We ran RPBE//rev-vdW-DF2 on H loss from adsorbed HCOOH to give HCOO* and H* on Rh(111) after preadsorption of 1.3 C5H5 per nm² (supercell area of 1.57 nm²) (remark: the clean surface's cell may differ in width) and found that its transition-state destabilisation relative to the clean surface, both energies referenced to the gas (positive = less stable) is 0.02 eV.
We ran HSE06 on r2SCAN geometries on an O atom (bonded to 1 Ga and 2 Zn; 3.38 Å from the defect) at interstitial H (charge -1; as a hydroxyl; nearest metals Zn at 2.2 Å, Zn at 2.4 Å, Ga at 2.5 Å, Ga at 3.0 Å and Ga at 3.0 Å) in amorphous GaZnO_x (Ga/Zn = 1/1) (remark: such values missed their lab check; a learned potential made the glass; metals trap two of the electrons; includes a lasting rearrangement of the glass) and found that its ¹⁷O C_Q is 5.16 MHz.
We ran r2SCAN+rVV10 on rescaled rev-vdW-DF2 geometries on As-substituted NiAl(100) (Al-terminated, one Al → As, site depth 2.9 Å) (remark: the same calculation in rev-vdW-DF2 missed its lab check on pure metals; reference state: run without spin, though it may be magnetic) and found that its segregation energy ΔE_seg referenced to a like site 5.7 Å beneath the surface (negative values favour this site) is 0.08 eV.
We ran DD-PBE0 on HSE06 geometries on a Ca–C defect pair (CaHf–CO) in baddeleyite-type HfO₂ (charge -1, spin 1/2, on the O site with 3 Hf at a mean 2.08 Å, about C1 symmetry, nucleus: O with 3 Hf at 2.05 to 2.09 Å, 2.76 Å from the atom with the most spin) and found that its ¹⁷O isotropic hyperfine coupling constant is -12.3 MHz, its ¹⁷O dipolar hyperfine coupling T (A∥ = a_iso + 2T) is -4.65 MHz and its Voronoi atomic spin population ρ is 0.030 electrons.
We ran rev-vdW-DF2 on an ordered monolayer of the thiol C8H18S (R-SH → RS* + H*, R = octyl, H* on a surface anion) on pristine MgO(100) (remark: not checked against measurements; a small difference, which magnifies errors; at one density or more, protons moved, so the layer isn't quite the equation's product) and found that its reaction energy per additional molecule as coverage goes from 3.25 to 3.79 nm⁻² (negative if favourable) is -0.7 eV and its reaction energy per additional molecule as coverage goes from 3.79 to 4.55 nm⁻² (negative if favourable) is -1.7 eV.
We ran rev-vdW-DF2 on an ordered monolayer of the thiol C11H25NS (R-SH → RS* + H*, R = 11-aminoundecyl, H* on a surface anion) on pristine anatase TiO₂(101) (coverage 2.58 molecules nm⁻², 1 per surface cell) (remark: not checked against measurements; protons moved, so the layer isn't quite the equation's product) and found that its reaction energy per molecule relative to the uncoated surface and gas-phase molecules (negative = favorable) is -1.73 eV and its energy change per unit area on reaction of the gas with the uncoated surface (negative if energy is released) is -4.5 eV/nm².
We ran HSE06 on r2SCAN geometries on an O atom (bonded to 1 In and 2 Ga; 2.47 Å from the defect) at an O vacancy holding one H (charge -1; as H on metal; the missing O was bonded to 2 In and 1 Ga; nearest metals In at 1.6 Å, Ga at 2.4 Å, In at 2.4 Å, Ga at 2.8 Å and Zn at 3.1 Å) in amorphous oxide with a metal composition of In:Ga:Zn = 2:3:1 (remark: such values missed their lab check; a learned potential made the glass; metals trap two of the electrons, and in HSE06 such forms are almost never as stable as charge +1) and found that its ¹⁷O C_Q is 6.06 MHz.
We ran transition-state theory on r2SCAN+rVV10 on a single Co adatom at an A step (with a square microfacet) of Ag(111) (remark: this method missed its lab check on barriers) and found that its jump rate per path over the step edge to the lower terrace at 25 °C is 1600 s⁻¹, its jump rate per path over the step edge to the lower terrace at 100 °C is 110000 s⁻¹, its jump rate per path over the step edge to the lower terrace at 250 °C is 1.4e+07 s⁻¹ and its jump rate per path over the step edge to the lower terrace at 400 °C is 2.1e+08 s⁻¹.
When B on Al's site next to interstitial N in wurtzite AlN (space group P63mc) (charge -1, Cs symmetry, atom: the defect's N, with 1 B, 1 N and 3 Al as neighbours) is calculated with r2SCAN, the highest single-atom vibrational wavenumber with all other atoms frozen is 943 cm⁻¹, the second-highest vibrational wavenumber from the single-atom partial Hessian (all other atoms frozen) is 756 cm⁻¹ and the ν̃_E (softest axis, all other atoms fixed) is 336 cm⁻¹.
When Hf-doped MgZnO₂ (Pmc2₁) with 3.12% of the Mg sites replaced by Hf (6.6×10²⁰ cm⁻³) (ordered alloy, neutral dopants in a periodic supercell, undoped r2SCAN lattice parameters, without SOC) is calculated with LAK on r2SCAN geometries (remark: not checked against measurements), the Fermi energy measured from the bottom of the conduction band in the dopant-free host with as many added electrons and a uniform neutralizing background is 1.087 eV.
When interstitial B in Fe (space group Im-3m) (ferromagnetic, most stable site, B next to 6 Fe, B taken from α-rhombohedral B) is calculated with RPBE (remark: this method missed its lab check on heats of solution), the solution energy E_sol excluding zero-point energy is 0.72 eV.
When Ir adatom at a close-packed Nb(110) step is calculated with transition-state theory on r2SCAN+rVV10 with PBEsol's prefactor (remark: this method missed its lab check on barriers; the adatom is metastable, as it's lower once it enters or rearranges the surface; the program warned about an electronic state; the slab's magnetism may be an artefact), the per-path rate constant for adatom hopping on the terrace at 25 °C is 270 s⁻¹, the per-path rate constant for adatom hopping on the terrace at 100 °C is 23000 s⁻¹, the per-path rate constant for adatom hopping on the terrace at 250 °C is 3.7e+06 s⁻¹ and the per-path rate constant for adatom hopping on the terrace at 400 °C is 6.2e+07 s⁻¹.
When an intermediate in the gas-phase formation of MoH₂(O)₂ and AlH₂Cl from MoH(O)₂Cl and AlH₃ via ligand exchange (on the singlet surface, with no reacting bonds present except the existing Mo–Cl and the new Mo–H) is calculated with ωB97X-D3(BJ), the ΔS with respect to the free reactants at 298 K and 1 bar is -130.3 J/(mol K), the d(O–Al) of the additional bond between the reactants is 1.71 Å, the Mayer bond order of the additional O–Al bond between the two reactants is 1.01 and the sum of Hirshfeld atomic charges Σq over the fragment from reactant 1 is -0.25 e.
We ran RPBE//r2SCAN+rVV10 on the reaction SiH2CH3* → SiH2* + CH3* (decomposition of an adsorbed fragment; the group's CH3 moves to a surface Ge atom that is two bonds from its site, and its Si atom bonds to a surface Ge atom that is two bonds from its site) at the two atoms of one dimer (Ge-SiH2CH3 and Ge-H) on otherwise clean Ge(001)-2×1 (2.56 nm² cell) (remark: not checked against measurements; the reference surface relaxed to a lower form) and found that its ΔE_r to the product at the lowest-energy site found is 0.12 eV.
When one impact of a neutral 25 eV Ne atom on single-layer MoS₂ nanosheet (incident along the normal, aimed at a point 0.1 Å from the highest Mo atom, on a line that passes 1.77 Å from S at the top and 1.80 Å from S at the top, slab at 0 K, at the moment of the greatest force on the projectile) is calculated with r2SCAN+rVV10 on r2SCAN geometries (remark: not checked against measurements; one trajectory, not a mean), the potential energy referenced to the undisturbed surface and a distant projectile is 18.82 eV.
We ran HSE06 + a hydrogenic model with r2SCAN's band mass on an interstitial Li atom (Liᵢ) in rhombohedral Bi₃SbTe₆ (space group R3̄m, rhombohedral) (alloy with an ordered atomic arrangement) (remark: a lower state may be missing; spin-orbit coupling matters here, and is left out; this method missed its lab check) and found that its (1+/0) defect level above the top of the valence band is 0.72 eV and its (1+/0) defect level below the bottom of the conduction band is 0.00 eV.
When a Zn atom (with a share of the trapped electrons; neighbours O at 1.96 and 2.06 Å; nearest metal Zn at 2.51 Å; 1.87 Å from the defect) at an O vacancy with one H 2.1 Å away (charge -1; as H on metal; the missing O was bonded to 1 In and 3 Zn; the metals nearest to the vacant site are Zn at 1.6 Å, Zn at 1.9 Å, In at 2.0 Å, Zn at 2.7 Å and Zn at 3.3 Å) in amorphous oxide with a metal composition of In:Ga:Zn = 3:1:1 is calculated with LAK ΔSCF on r2SCAN geometries (remark: not checked against measurements; a learned potential made the glass; it may ionize in a larger cell; metals trap two of the electrons, and in HSE06 such forms are almost never as stable as charge +1; without the cell's charged background, about 0.2 eV higher per unit of positive charge), the Zn 2p core-level binding energy shift relative to the Zn average in the defect-free film is 0.23 eV.
We ran ωB97M-V/SMD//B3LYP-D4 on the second transition state in the aqueous cleavage of the Si-Si bond of Si(OH)3-SiH2BH3⁻ (a cluster model of boron-doped silicon) by water (3 further explicit waters, in pure water, associative path; at this point: Si-Si breaks and H transfer) and found that its Si(central)–Si(leaving) Wiberg index is 0.26, its central Si atomic charge (IAO) is 1.84 e and its IAO-derived partial atomic charge on the Si being displaced is -0.27 e.
We ran r2SCAN on an O atom (neighbours Ga at 1.81 Å (which has 4 O), Zn at 1.93 Å (4 O), Ga at 2.02 Å (4 O); 2.62 Å from the defect) at interstitial H (charge -1; as H on metal; nearest metals Ga at 1.6 Å, Zn at 2.7 Å, Ga at 3.1 Å, Ga at 3.2 Å and Zn at 3.3 Å) in amorphous oxide with a metal composition of In:Ga:Zn = 1:4:1 (remark: not checked against measurements; a learned potential made the glass; usually not the lowest form at this charge; without the cell's charged background, about 0.2 eV higher per unit of positive charge; with the core hole its sign may differ) and found that its initial-state ΔBE(O 1s) vs. the O mean in the defect-free film is -0.47 eV and its initial-state O 1s core-level shift (CLS) from the same atom's binding energy in the pristine structure is -0.85 eV.
We ran r2SCAN ΔSCF on r2SCAN+rVV10 geometries on an O atom (in C5H3F6O2; bonded to C, and to Si of the surface; accepting an H bond from O) of reacted hexafluoroacetylacetone (enol) (turned into C5H3F6O2 (with H from the slab, on Si)) on H/Si(110) (1 ML, one H on each top Si) (coverage 0.80 × 10¹⁴ cm⁻²) (remark: not checked against measurements; other products may be lower) and found that its ΔE_B(O 1s) vs. O bonded to C in gas-phase Hhfac is -2.03 eV, its initial-state part of the O 1s shift (relative to O bonded to C in gaseous Hhfac) is -0.35 eV and its final-state relaxation contribution to the O 1s core-level shift, referenced to O bonded to C in the free Hhfac molecule is -1.68 eV.
We ran r2SCAN on a La substitutional on Al (LaAl) in trigonal Al₃Ni₂ (space group P3̄m1, trigonal) (energetically preferred site among the inequivalent ones) and found that its Bader charge on La is 1.05 e, its La site moment, m(La) is 0 Bohr magnetons, its defect relaxation volume is 18.4 Å³, its nearest La–Ni separation is 2.33 Å and its nearest La–Al separation is 2.98 Å.
We ran r2SCAN+rVV10//rev-vdW-DF2 on the reaction Ir(Cp)* → Ir* + (Cp)* on Ir(111) precovered with 3.9 N per nm² (supercell area of 1.03 nm²) (remark: this method puts whole depositions too far uphill) and found that its ΔE_rxn (species adsorbed separately) is 1.35 eV.
When an interstitial Au atom (Auᵢ) in hafnon (HfO₄Si) is calculated with r2SCAN, the shortest Au–O separation, defect charge +3 is 1.96 Å, the shortest Au–O separation, defect charge +2 is 2.02 Å, the shortest Au–O separation, defect charge +1 is 2.03 Å and the shortest Au–Si separation, defect charge -1 is 2.25 Å.
We ran r2SCAN on an O atom (bonded to 4 In at 2.15 to 2.19 Å) in amorphous In-Ga oxide (In:Ga = 3:1) (defect-free, quenched sample 6) (remark: such values missed their lab check; a learned potential made the glass) and found that its ¹⁷O C_Q is -2.20 MHz and its electric-field-gradient (EFG) asymmetry η is 0.78.